crystal & system & theory & magnetic moment summed over the atomic spheres of the Al(OH) at 5.63 fs [Bohr magnetons] & magnetic moment summed over the atomic spheres of the Al(OH) at 11.48 fs [Bohr magnetons] & magnetic moment summed over the atomic spheres of the Al(OH) at 17.89 fs [Bohr magnetons] & magnetic moment summed over the atomic spheres of the Al(OH) at 25.24 fs [Bohr magnetons] & magnetic moment summed over the atomic spheres of the Al(OH) at 32.32 fs [Bohr magnetons] & magnetic moment summed over the atomic spheres of the Al(OH) at 42.82 fs [Bohr magnetons] \\
\hline
hydroxylated α-Al2O3(1-102), with 4.1 terminal OH and 4.1 bridging OH per nm² & recoil ejection of Al(OH) from the surface, Al(OH) launched as a whole with 20.88 eV along the outward normal, its Al having 5 bonds to surface O and lying 2.26 Å below the outermost atom, 1.22 nm² surface cell, T = 0 K, single trajectory & r2SCAN molecular dynamics & 0.00 & 0.00 & 0.00 & 0.00 & 0.00 & 0.32 \\